Q: What does HSE06 ΔSCF on r2SCAN+rVV10 geometries give for a Mo atom (bonded to 6 C) of intact adsorbed Mo(CO)6 on F/a-HfO₂ at 6.7 F atoms nm⁻² (adsorbed at a surface density of 0.84 × 10¹⁴ per cm²) (remark: not checked against measurements; one small patch, and a learned potential made the glass; the surface is metastable, as it has a lower form; less sure for a transition metal in a compound)?
A: The core-level Mo 3d5/2 binding-energy shift (relative to Mo bonded to 6 C in gaseous hexacarbonylmolybdenum) is -0.02 eV.